Computed values

Ca2PbI6 in P-31m by r2SCAN+D3(BJ) => electron effective mass 0.91 mₑ
orthorhombic CsH2PO4 in Fdd2 by r2SCAN => electron effective mass 0.48 mₑ
triclinic Sr2B4SnPbS12 in P-1 by BEEF-vdW (remark: doubtful) => electron effective mass 0.94 mₑ
tetragonal BaAl2S4 in I422 by r2SCAN => electron effective mass 0.64 mₑ